Simulation summary

ZnIr2Ti2 (space group P4/mbm, No. 127) was studied in PBEsol, where its density of states within about 0.2 eV of the Fermi energy equals 0.768 states/eV per atom. Within HSE12s, Pd2Co3Fe2 (space group C2/m, No. 12) is found to have a density of states within about 0.2 eV of the Fermi energy of 0.309 states/eV per atom, a spin polarization near the Fermi level of -36.08 % and a maximum atom-resolved spin moment of 3.397 μ_B. Cd2SnSTe2 (space group P-3m1, No. 164) was studied in HSE06, where its density of states within about 0.2 eV of the Fermi energy equals 0.113 states/eV per atom. 2H-tantalum diselenide (space group P63/mmc, No. 194) (uniaxially strained by +2.4% along [1-100]) was studied in rev-vdW-DF2, where its density of states within about 0.2 eV of the Fermi energy equals 0.826 states/eV per atom. Within LDA, MoTa4Nb (space group C2/m, No. 12) is found to have a density of states within about 0.2 eV of the Fermi energy of 1.066 states/eV per atom. Ni6CoMn (space group Pmm2, No. 25) (uniaxial ε_[001] = +1.5%, ε⊥ = 0) was studied in PBEsol, where its density of states within about 0.2 eV of the Fermi energy equals 1.192 states/eV per atom, its spin polarization near the Fermi level equals -56.21 %, its maximum atom-resolved spin moment equals 3.072 μ_B, its total energy per atom referenced to zero strain equals 2.388 meV per atom and its σ_uniaxial (tensile > 0) equals 4.914 GPa. In the lab, unstrained Fe3Al (D03, Fm-3m) shows a magnetic anisotropy constant of -0.019 MJ/m³ (80 K, ordered). In the lab, unstrained Fe3Al (Fm-3m) shows an ordered moment of 2.2 μB (for Fe, Fe_I site with eight Fe neighbours, ordered compound). D03-ordered triiron aluminide (uniaxially strained by -1.2% along [111]) was studied in PBEsol, where its density of states within about 0.2 eV of the Fermi energy equals 0.896 states/eV per atom, its mean carrier speed at the Fermi energy equals 2.347 10⁵ m/s, its spin polarization near the Fermi level equals -32.20 %, its maximum atom-resolved spin moment equals 2.291 μ_B, its MAE per atom (> 0 for easy axis) equals -0.015 meV per atom and its E_MCA/V (easy axis positive) equals -0.208 MJ/m³. Within PBEsol, W3Sc4S (space group Cmmm, No. 65) is found to have a density of states within about 0.2 eV of the Fermi energy of 0.835 states/eV per atom.